DFT results

DFT-PBEsol predicts that the band of the Si-H stretch of SiH bonded to three Si (2 modes per cell) at the reacting site after the step SiH3CH3(g) → SiH2CH3* + H* (at two bonded surface atoms (bare Si and bare Si)) on otherwise hydrogen-terminated Si(110) surface (1.3 nm² cell) (remark: the product may have lower forms) has an average length of the bonds undergoing the stretching vibration of 1.510 Å.